Calculated properties

The (100) facet of rhodium palladium arsenide (RhPdAs) (#129) (thickness t = 7.7 Å) was studied in hybrid DFT (HSE06), where its N(E) within ~0.2 eV of EF equals 0.333 states/eV per atom.
Within HISS, intermetallic Ta5Mo (010) (#65) (thickness t = 6.9 Å) is found to have a N(E) within ~0.2 eV of EF of 1.012 states/eV per atom.